DFT results

PBEsol predicts that the (100) surface of HoCuAs2 in P4/nmm (3.9 Å film) (remark: doubtful) has a density of states within about 0.2 eV of the Fermi level of 1.081 states/eV per atom. LDA predicts that the (001) surface plane of tetragonal IrNi in No. 141 (thickness t = 7.5 Å) has a density of states within about 0.2 eV of the Fermi level of 1.740 states/eV per atom. HSE06 predicts that the (010) surface plane of monoclinic Sr₄Cu₂Al₃ in No. 12 (thickness t = 8.0 Å) has a density of states within about 0.2 eV of the Fermi level of 0.517 states/eV per atom. r2SCAN predicts that the (110) surface plane of orthorhombic HfTa₃Si₂ in No. 42 (thickness t = 4.4 Å) has a density of states within about 0.2 eV of the Fermi level of 0.722 states/eV per atom. TASK predicts that rhombohedral KRhF₆ in No. 166 has a density of states within about 0.2 eV of the Fermi level of 0.853 states/eV per atom, a spin polarisation near the Fermi level of -100 % and a largest spin moment on one atom of 1.276 μB. PBEsol gives WCrO4 in Cmmm (remark: not the ground state) a density of states within about 0.2 eV of the Fermi level of 0.220 states/eV per atom, a spin polarisation near the Fermi level of 13.35 % and a largest spin moment on one atom of 2.450 μB. HSEsol gives the (010) surface of VHf2NbC4 in C2/m (4.7 Å film) a density of states within about 0.2 eV of the Fermi level of 0.335 states/eV per atom. r2SCAN predicts that a (110) film of WIr (thickness ≈ 8 Å, Pt substituted for the outermost Ir) has a density of states within about 0.2 eV of the Fermi level of 0.702 states/eV per atom. LDA predicts that the (001) surface plane of cubic NiSbTe in No. 198 (thickness t = 6.3 Å) has a density of states within about 0.2 eV of the Fermi level of 0.816 states/eV per atom. r2SCAN gives a (001) film of Ca4PtAu (about 11 Å thick (on the ordered crystal's own axes), with Sr for the outermost Ca) a density of states within about 0.2 eV of the Fermi level of 0.605 states/eV per atom. HSEsol predicts that the (110) surface of Ta2AuAl in P4mm (4.0 Å film) has a density of states within about 0.2 eV of the Fermi level of 0.672 states/eV per atom. PBEsol predicts that Co2Ni2GeSi3 in Fmm2 has a density of states within about 0.2 eV of the Fermi level of 0.401 states/eV per atom, a spin polarisation near the Fermi level of -28.95 %, a shear modulus (Hill average) of 86.53 GPa, a Young's modulus (Hill average) of 226.1 GPa, a largest spin moment on one atom of 0.324 μB and a Poisson's ratio (Hill average) of 0.306. PBEsol predicts that Heusler ScCu₂Ga has a density of states within about 0.2 eV of the Fermi level of 0.338 states/eV per atom and a mean Fermi velocity of 6.148 10⁵ m/s. r2SCAN gives the (101̄0) surface plane of rhombohedral WCo in No. 166 (thickness t = 6.2 Å) a density of states within about 0.2 eV of the Fermi level of 0.915 states/eV per atom, a spin polarisation near the Fermi level of -17.30 % and a largest spin moment on one atom of 1.937 μB. PBEsol gives a (10-10) film of Mn₃Ga (ca. 9 Å thick) (remark: not the ground state; doubtful: the cells may be in different spin or electronic states, so their differences needn't come from the stated change) a density of states within about 0.2 eV of the Fermi level of 1.108 states/eV per atom, a spin polarisation near the Fermi level of -1.06 % and a largest spin moment on one atom of 2.505 μB. N12 gives the (110) surface of Ti3CN2 in Cmcm (8.0 Å film) a density of states within about 0.2 eV of the Fermi level of 0.311 states/eV per atom.